Computed values

BaMg3GeN4 (Cm) was studied in r2SCAN meta-GGA, where its mean atomic volume equals 13.7 Å3/atom. Within r2SCAN meta-GGA, Ca₂Ni₄InGe₃ (P4̄m2, No. 115) is found to have a per-atom electron population of the occupied Ni(3d) states of 8.9, an occupied Ni 3d band centre relative to EF of -1.90 eV, a per-atom electron population of the occupied In(5s) states of 1.3, an occupied In 5s band centre relative to EF of -6.02 eV, a per-atom electron population of the occupied In(5p) states of 2.4 and an occupied In 5p band centre relative to EF of -3.46 eV. Within r2SCAN meta-GGA, BaHfOS₂ (P4/mmm, No. 123) is found to have a K/G of 1.56, a speed of sound (longitudinal) of 5.49 km/s, a shear wave velocity of 3.23 km/s, a mean sound velocity vm of 3.58 km/s, a ΘD of 384 K and a κ_min of 0.86 W/m-K. Within r2SCAN meta-GGA, Zr₆CoPt₂ (Amm2, No. 38) is found to have an average Bader charge of Zr of 1.11 e, an average Bader charge of Co of -2.04 e and an average Bader charge of Pt of -2.30 e. Within r2SCAN+U, LiSrLa₃MnO₈ (Amm2, No. 38) is found to have a hole effective mass along the c axis of 1.7 m₀, a hole eff. mass (b direction) of 4.2 m₀ and a mh* (∥ a) of 5.8 m₀. Within r2SCAN+rVV10, Ba₂Cu₂NpSe₅ (C2/m, No. 12) is found to have an effective mass of electrons of 4.20 m₀. Within r2SCAN meta-GGA, CuAu₄Al (Cmmm, No. 65) is found to have a mean interband ε″ (800–2500 nm) of 27. Within r2SCAN+rVV10, GeAs (R3̄m, No. 166) is found to have a ρλ product along the least favorable axis of 296 ×10⁻¹⁶ Ω m².